When Sc2S2Te (Immm) is calculated with AM05, the CBM effective mass is 0.55 m_0. When ZrS3 (P2_1/m, monoclinic) is calculated with rev-vdW-DF2, the CBM effective mass is 0.78 m_0. When Mg3Al2SiO8 (Cm, monoclinic) ((010) in-plane biaxial strain of +1%) is calculated with DFT-r2SCAN, the CBM effective mass is 0.38 m_0. We ran rVV10 on C4H10O (P1, triclinic) and found that its CBM effective mass is 1.89 m_0. We ran GFN1-xTB (tight binding) on WSSe (P3m1, trigonal) ((0001) in-plane biaxial strain of +1.5%) (remark: doubtful: it relaxed to a cell whose proportions differ from the given one's by over 8%) and found that its CBM effective mass is 0.55 m_0. We ran DFT-PBEsol on Cs3VTe4 (I-43m) and found that its CBM effective mass is 0.97 m_0. When ZnS2O7 (P-1, triclinic) is calculated with DFT-PBEsol, the CBM effective mass is 0.57 m_0. We ran DFT (LDA) on CdBiAsO5 (P-1, triclinic) and found that its CBM effective mass is 1.12 m_0.